Task: estimate the rev-vdW-DF2 result for a freestanding sheet of r-boron nitride (4-layer).
Answer: cleavage energy Ecl 0.39 J/m2

Q: What does PBE+D3(BJ) give for a freestanding sheet of GaCuBr4 (P2/m) (3-layer)?
A: The cleavage energy Ecl is 0.26 J/m2.

Task: estimate the PET-OMAD-S+D3(BJ) (machine-learned potential) result for a freestanding sheet of Ga2TeSe (R3m) (3-layer).
Answer: cleavage energy Ecl 0.53 J/m2

Q: What does r2SCAN+rVV10 give for a freestanding sheet of ZrPI (P3m1) (2-layer)?
A: The cleavage energy Ecl is 0.43 J/m2.

Task: estimate the DFT (LDA) result for a freestanding sheet of rhombohedral graphite (carbon) (4-layer).
Answer: cleavage energy Ecl 0.12 J/m2

Task: estimate the PBE+D3(BJ) result for a sheet of MoSTe (P-3m1) (1 layer).
Answer: cleavage energy Ecl 0.57 J/m2

Q: What does SevenNet-l3i5+D3(BJ) (machine-learned potential) give for a freestanding sheet of Mo3WS8 (Pm) (thickness 1 layer)?
A: The cleavage energy Ecl is 0.53 J/m2.

Q: What does PET-OMat-S+D3(BJ) (machine-learned potential) give for a freestanding sheet of rhombohedral molybdenum disulfide (2-layer)?
A: The cleavage energy Ecl is 0.49 J/m2.

Task: estimate the PBE+D3(BJ) result for a sheet of Sn2SeS3 (P-3m1) (3 layers).
Answer: cleavage energy Ecl 0.37 J/m2

Task: estimate the PET-OMat-S+D3(BJ) (machine-learned potential) result for a freestanding sheet of WSSe (P3m1) (4-layer).
Answer: cleavage energy Ecl 0.60 J/m2

Q: What does optB88-vdW give for a freestanding sheet of Hf3SSe5 (R3) (thickness 1 layer)?
A: The cleavage energy Ecl is 0.37 J/m2.

Q: What does PBE+D3(BJ) give for a freestanding sheet of BiSbSeTe2 (Pm) (thickness 1 layer)?
A: The cleavage energy Ecl is 0.43 J/m2.